GeSe₂ in I4̄2d
functional: DFT-LDA
calculated smallest direct gap: 1.496 eV
measured: GeSe2 (P21/c): band gap 2.5 eV (crystalline)